Compound & Space group & Case & Method & Remark & Result \\
\hline
SiC & P63mc & Mo on Si's site at the Si core of the Frank partial of vacancy type, 4H polytype, Burgers vector 1/4[0001], line along ⟨11-20⟩, fault plane (0001), lowest core structure found, one defect per 12.3 Å of line & HSE06 on r2SCAN geometries & the same calculation in r2SCAN missed its lab check in Si & binding energy to the dislocation (positive if they attract, charge 0) 1.38 eV; binding energy to the dislocation (positive if they attract, charge +2) 1.54 eV; binding energy to the dislocation (positive if they attract, charge +1) 1.46 eV \\
amorphous multicomponent oxide with In, Ga and Zn cations in a mole ratio of 2:3:1 & - & Zn atom (bonded to 4 O at 1.87 to 2.11 Å), defect-free, quenched sample 4 & LAK on r2SCAN geometries & such values missed their lab check; a learned potential made the glass & quadrupole coupling C_Q of ⁶⁷Zn 29.2 MHz \\
HfO$_2$ & Pca2$_1$ & $\mathrm{La_{Hf}}$–$\mathrm{Va_{O}}$, charge 0, spin 1/2, on the O site with 3 Hf at a mean 2.10 Å, about C1 symmetry, nucleus: O with 4 Hf at 2.12 to 2.24 Å, 2.17 Å from the atom with the most spin & DD-PBE0 on HSE06 geometries & the electron may be partly the host's own & isotropic ¹⁷O hyperfine coupling a -10.1 MHz; axial ¹⁷O hyperfine coupling b (A∥ = a + 2b) -1.18 MHz; quadrupole coupling eQVzz/h of ¹⁷O -1.46 MHz; net spin on the atom (in its Voronoi cell) 0.009 electrons \\
a-GaZnO (Ga:Zn = 1:5) & - & Ga atom (bonded to 4 O; 3.73 Å from the defect) at interstitial H (charge -1; as H on metal; nearest metals Zn at 1.7 Å, Zn at 1.8 Å, Zn at 2.8 Å, Zn at 3.3 Å and Zn at 3.4 Å) & r²SCAN & such values missed their lab check; a learned potential made the glass; usually not the lowest form at this charge; the sign means little, as η is near 1 & quadrupole coupling C_Q of ⁷¹Ga -10.0 MHz; field-gradient asymmetry η 0.98 \\
antipolar orthorhombic (Pbca) ZrO2 with N on 3.12% of the anion sites and H on 3.12% of the anion sites & - & stress-free, Zr32O60N2H2 cell & LDA & not checked against measurements & shortest edge of the pseudocubic cell 4.990 Å; middle edge of the pseudocubic cell 5.048 Å; longest edge of the pseudocubic cell 5.206 Å \\
rutile TiO2 & P42/mnm & Tc on Ti's site, charge +1, spin 1, about C2 symmetry, nucleus: O with 2 Ti at 1.94 Å and 1 Tc at 2.04 Å, 2.04 Å from the atom with the most spin & PBEsol on HSE06 geometries & - & isotropic ¹⁷O hyperfine coupling a 1.47 MHz; axial ¹⁷O hyperfine coupling b (A∥ = a + 2b) -1.63 MHz; quadrupole coupling eQVzz/h of ¹⁷O -2.31 MHz; net spin on the atom (in its Voronoi cell) 0.026 electrons \\
substitutional C on the N site near the interface of Si$_3$N$_4$ on the polar faces of GaN & - & 3.9 Å into the GaN from interface 1, the Ga face, (0001), of GaN against Si3N4 & TASK & one site in one model; shallow levels aren't counted & stable charge with the Fermi level at the VBM of GaN 0.00 e; stable charge with the Fermi level at the CBM of GaN -1 e \\
the gas-phase protolysis Ti(CH3O)3Cl + CH3OH → Ti(CH3O)4 + HCl & - & - & r2SCAN-D4//ωB97X-D3(BJ) & the same calculation in ωB97M-V missed its lab check on activation energies; the saddle lies below the separated products & activation enthalpy at 298 K (from separated reactants, singlet path) -3.9 kJ/mol \\
bare Ir(111) & - & band of the skeletal bend at C bonded to three Ir and O (mixed with the antisymmetric Ir-C stretch of C bonded to three Ir and O; skeletal bend at Ir bonded to C and 9 Ir; one mode per cell) at the reacting site after the step CoCp(CO)2 → Co(C5H5)(CO)* + CO*, 1.0 nm² cell & r2SCAN+rVV10 & such values missed their lab check in r2SCAN+rVV10; the product may have lower forms & harmonic wavenumber 326 cm-1; harmonic wavenumber with D in place of H 326 cm-1 \\
surface reaction CH$_2$NH$_2$_ads → CHNH$_2$_ads + H_ads on RuAl(110), Al/Ru termination & - & - & optB88-vdW//rev-vdW-DF2 & not checked against measurements & reaction energy (each species adsorbed separately) -0.21 eV \\
carbon on the oxygen site with added hydrogen near the interface of a-HfO$_2$ on a-InGaZn$_4$O$_7$ & - & 0.2 Å into the amorphous HfO2 from interface 1 & r²SCAN & one site in one model; one charge is only metastable; the passivant doesn't stay bonded at the defect; includes a wider rearrangement of the stack; the same calculation in HSE06 missed its lab check & transition level above valence band of amorphous InGaZn4O7 (+5/+4) 2.94 eV \\
the reaction Mo(PF3)3* → Mo(PF3)2* + PF3* on Si-terminated hexagonal MoSi2(10-11) & - & - & rev-vdW-DF2 & this method puts whole depositions too far uphill & reaction energy (each species adsorbed separately) 0.36 eV \\
polar orthorhombic (Pca21) ZrO2 with Er on 6.25% of the cation sites and compensating vacancies on 1.56% of the O sites & - & (001) film at 0% biaxial strain, one quasi-random Zr30Er2O63 cell, lowest unconstrained path found for polarization reversal in 32 formula units & r²SCAN & not checked against measurements & switching barrier 28.0 meV per formula unit \\
Zn$_2$SnO$_4$ (P$_{4122}$) with F at 1.5×10²¹ cm⁻³ on 3.12% of O sites & - & periodic array of neutral dopants, site beside 3 Zn and 1 Sn, at the undoped r2SCAN lattice, site symmetry 1, no spin-orbit coupling & HSE06 on r2SCAN geometries & not checked against measurements & theoretical band gap of the undoped host 3.226 eV \\
hexagonal GeO$_2$ & - & $\mathrm{Va_{Ge}}$–$\mathrm{H_{i}}$, charge -1, C1 symmetry, atom: the defect's H, with 1 O as neighbours & r²SCAN & - & single-atom (Einstein) wavenumber (stiffest axis, with all other atoms held) 2720 cm-1; single-atom (Einstein) wavenumber (middle axis, with all other atoms held) 1186 cm-1; single-atom (Einstein) wavenumber (softest axis, with all other atoms held) 875 cm-1 \\
bare Cu(111) & - & Cl atom (bonded to 3 Cu of the surface) of the adsorbed product of the step BCl3 → BCl2* + Cl*, coverage 1.14 per nm² & r2SCAN+rVV10 & the product may have lower forms & shortest bond length Cl-Cu (to the surface) 2.35 Å; longest bond length Cl-Cu (to the surface) 2.37 Å; height above the adsorbate-free surface's top heavy atom 1.9 Å \\
the gas-phase ligand exchange Ti(N(CH3)2)2Cl2 + SiH2Cl2 → Ti(N(CH3)2)Cl3 + SiH2ClN(CH3)2 & - & - & PW6B95-D3(BJ)//ωB97X-D3(BJ) & not checked against measurements & reaction enthalpy at 298 K -28.7 kJ/mol \\
atomic Si adsorbed on Ru/Si-terminated CsCl-type RuSi(110) precovered with 6.2 P per nm² & - & 0.97 nm² cell & r2SCAN+rVV10//rev-vdW-DF2 & the same calculation in rev-vdW-DF2 missed its lab check on clean surfaces & formation energy (against SiH4(g) and H2(g)) 0.43 eV; change in adsorption energy from the clean surface (positive if weaker) 0.35 eV \\
amorphous multicomponent oxide with In, Ga and Zn cations in a mole ratio of 3:2:1 & - & O atom (of a hydroxyl; neighbours Zn at 2.08 Å (which has 4 O), In at 2.15 Å (6 O), In at 2.32 Å (6 O); H at 0.999 Å; 1.0 Å from the defect) at interstitial H (charge +1; as a hydroxyl; nearest metals In at 2.5 Å, Zn at 2.5 Å, Zn at 2.8 Å, In at 2.9 Å and In at 3.0 Å), 1 eV broadening, energy scale calibrated to ZnO's measured peak & r2SCAN with a full core hole & not checked against measurements; a learned potential made the glass & peak cross-section of the O K-edge absorption (1st of 3 peaks) 0.71 Mb; peak cross-section of the O K-edge absorption (2nd of 3 peaks) 1.48 Mb; peak cross-section of the O K-edge absorption (3rd of 3 peaks) 0.46 Mb \\
alpha-Al2O3 & R-3c & interstitial Ru, charge +3, spin 1/2, about C1 symmetry, nucleus: Ru with 6 O at 1.93 to 2.07 Å and 1 Al at 2.26 Å, part of the defect and with the most spin & PBEsol on HSE06 geometries & transition-metal guests' couplings missed their lab check; the orbital term is left out, and may be large & isotropic ¹⁰¹Ru hyperfine coupling a 51.4 MHz; axial ¹⁰¹Ru hyperfine coupling b (A∥ = a + 2b) 31.2 MHz \\
near-interface Au_Si in the Si$_4$O$_5$N$_2$/Si(001) system & - & 3.4 Å into the Si from interface 1 & r²SCAN & one site in one model; one charge is only metastable & transition level above valence band of Si (+1/0) -0.02 eV; transition level above valence band of Si (-1/-2) 1.02 eV \\
bixbyite In2O3 & Ia-3 & Zr on In's site next to a vacancy of In, charge -1, spin 1/2, on the In site with 6 O at a mean 2.18 Å and the In site with 6 O at a mean 2.19 Å, about C1 symmetry, nucleus: In with 6 O at 2.12 to 2.22 Å, 2.16 Å from the atom with the most spin & DD-PBE0 on HSE06 geometries & this charge is never the stable one; the isotropic part lacks core polarization & isotropic ¹¹⁵In hyperfine coupling a -119 MHz; axial ¹¹⁵In hyperfine coupling b (A∥ = a + 2b) -2.05 MHz \\
a-InZnO (In:Zn = 1:5) & - & Zn atom (bonded to 4 O; 3.25 Å from the defect) at an O vacancy holding one H (charge -1; as H on metal; the missing O was bonded to 1 In and 3 Zn; nearest metals Zn at 1.8 Å, Zn at 2.0 Å, Zn at 2.2 Å, In at 2.7 Å and Zn at 3.0 Å) & r²SCAN & such values missed their lab check; a learned potential made the glass; it may ionize in a larger cell; metals trap two of the electrons, and in HSE06 such forms are almost never as stable as charge +1; includes a lasting rearrangement of the glass & quadrupole coupling C_Q of ⁶⁷Zn 15.4 MHz; field-gradient asymmetry η 0.53 \\
gaseous GeH3(SiMe3) & - & name: (trimethylsilyl)germane & binary-encounter-Bethe (BEB) theory on G0W0 levels//ωB97X-D3(BJ) & not checked against measurements & total electron-impact ionization cross section at 10 eV 0.0598 Å²; total electron-impact ionization cross section at 12 eV 0.681 Å²; total electron-impact ionization cross section at 15 eV 2.90 Å²; total electron-impact ionization cross section at 20 eV 7.55 Å²; total electron-impact ionization cross section at 30 eV 13.7 Å²; total electron-impact ionization cross section at 50 eV 17.8 Å² \\